First-principles data

1. non-crystalline SiO2 with 4.1 surface OH groups per square nanometer, HfCl4 adsorbed on a full inhibitor layer of phenylphosphonic acid (bound by PhPO3H2 + OH* → PC6H6O3* + H2O; 3.4 per nm²), 1.45 nm² cell, gas at 10 Pa: transition-state theory on HSE06-D3(BJ)//r²SCAN+rVV10 (remark: not checked against measurements; one patch of a glass that a learned potential made; the slab has a lower form; with estimated vibrations) log10 θeq of the intact molecule at 250 °C, neglecting reactions 0.0